{"compound": "α-cristobalite SiO2(101) with 4.9 single silanols per nm²", "system": "band of the Si-O stretch of OH bonded to Si (mixed with the motion of the slab's own bonds; bend of OH bonded to Si; the lower in wavenumber of 2 such; one mode per cell) at the reacting site after the step O-HfI3* + H → O-HfI2* + HI (earlier: HfI4 binds at O-H and loses I as HI), 1.6 nm² cell", "method": "r2SCAN+rVV10", "remark": "not checked against measurements; the product may have lower forms; less sure, as it couples to atoms that were held", "integrated IR absorption intensity per cell, polarised along the surface normal [km/mol]": 23}
{"compound": "clean Si(001)-2×1", "system": "band of the rock of SiH2 bonded to C and Si (mixed with the motion of the slab's own bonds; one mode per cell) at the reacting site after the step SiH3CH3(g) → SiH2CH3* + H* (at the two atoms of one dimer (bare Si and bare Si)), 2.4 nm² cell", "method": "rev-vdW-DF2", "remark": "not checked against measurements; the product may have lower forms", "integrated IR absorption intensity per cell, polarised along the surface normal [km/mol]": 0.3}
{"compound": "clean Rh(111)", "system": "band of the umbrella of CH3 bonded to two Rh (one mode per cell) at the reacting site before the step Me* + H* → CH4 (earlier: CH4 dissociates at a bond to H), cell covering 1.0 square nanometres", "method": "rev-vdW-DF2", "remark": "not checked against measurements", "integrated IR absorption intensity per cell, polarised along the surface normal [km/mol]": 3.1}
{"compound": "hydroxylated (0001) face of wurtzite-phase ZnO with bridging OH at an areal density of 5.6 nm⁻²", "system": "band of the Mo-O stretch of OH bonded to Mo and Zn (mixed with the skeletal bend at Zn bonded to four O; one mode per cell) at the reacting site after the step O-H* + MoO2Cl2 → O-MoO2Cl* + HCl, cell covering 1.1 square nanometres", "method": "rev-vdW-DF2", "remark": "not checked against measurements; the slab has an unscreened polarization field; the product may have lower forms", "integrated IR absorption intensity per cell, polarised along the surface normal [km/mol]": 0.0}